{"formula": "Co2NbNiSi5", "sg": "P3m1, no. 156", "case": "lattice fixed to that of HfCo2NiSi5", "xc": "OFR2", "near-Fermi-level density of states (DOS, window half-width ≈ 0.2 eV) [states/eV per atom]": 0.249}
{"formula": "Cu2NiTi", "sg": "P21/m, no. 11", "case": "under biaxial strain of -0.5% in the (001) plane", "xc": "SG4", "near-Fermi-level density of states (DOS, window half-width ≈ 0.2 eV) [states/eV per atom]": 0.685}